Calculated properties

AlTa$_{4}$Si (I422, no. 97), Ti atom occupying a Ta lattice site, sublattice concentration 1/16 / r²SCAN / a-axis lattice constant: 6.249 Å / unit-cell parameter c: 5.064 Å / mean dopant-site bond length (CN = 15): 3.040 Å / ΔV/V (per-atom volumes): -0.202 %
Pt4NiCu11 (Fmmm), Au substituting for Cu (site 5 of 5), 1 in 22 / r²SCAN / a-axis lattice constant: 7.425 Å / lattice parameter b: 7.334 Å / unit-cell parameter c: 14.84 Å / mean dopant-site bond length (CN = 12): 2.677 Å / ΔV/V (per-atom volumes): 1.621 %